Calculated properties

TaSnS<sub>4</sub> (P2/m, #10) by PBE+D3(BJ) -> average distance from the S site to its 3 nearest neighbors 2.543 angstrom
NbMo3S8 (Pm) by PBE+D3(BJ) -> average distance from the S site to its 3 nearest neighbors 2.434 angstrom
MoReS<sub>4</sub> (Cm, #8) by PBE+D3(BJ) -> average distance from the S site to its 3 nearest neighbors 2.403 angstrom
Sn3GeS8 (P2/m) by PBE+D3(BJ) -> average distance from the S site to its 3 nearest neighbors 2.542 angstrom
TaPtS<sub>4</sub> (P2/m, #10) by r2SCAN+D3(BJ) -> average distance from the S site to its 3 nearest neighbors 2.440 angstrom